Computed values

| Crystal | Space group | Case | Functional | Remark | Enthalpy of formation [eV/atom] | lab value |
|---|---|---|---|---|---|---|
| Ca2Ni2Ta3O10 | Fmm2, #42 | - | PBE+U | - | -2.75 | - |
| Cs4SnGeCl12 | R-3m, #166 | - | DFT (PBEsol) | - | -1.56 | - |
| FeB | Cmcm, #63 | - | PET-OMat-S (machine-learned potential) | - | -0.38 | FeB (Pnma): formation enthalpy -70 kJ/mol (approximate value) |
| SiGe5P8 | Pm | - | DFT (PBE) | doubtful: it includes the strain energy of another functional's geometry | 0.25 | - |
| NaAsF6 | R-3, #148 | - | DFT (r2SCAN) | - | -2.55 | - |
| Mg2SnGeO6 | R3, #146 | - | DFT (PBEsol) | doubtful: it includes the strain energy of another functional's geometry | -2.22 | - |
| In2B2N3Sb | Amm2, #38 | - | DFT (PBE) | - | 0.24 | - |
| Cs2HgInBr6 | P4/mmm, #123 | - | SevenNet-l3i5 (machine-learned potential) | - | -1.22 | - |
| Al4Ga3As7 | R3m, #160 | R3m order with 43% unlike pairs | PET-OMat-S (machine-learned potential) | - | -0.42 | - |
| AlGaAs2 | F-43m, #216 | - | PET-OMat-S (machine-learned potential) | - | -0.41 | - |
| WPt3SSe7 | P3m1, #156 | - | PET-OMat-S (machine-learned potential) | doubtful: it includes the strain energy of another functional's geometry | -0.33 | - |
| Mo2CrN3 | P-6m2 | - | DFT (PBE) | doubtful: it includes the strain energy of another functional's geometry | -0.35 | - |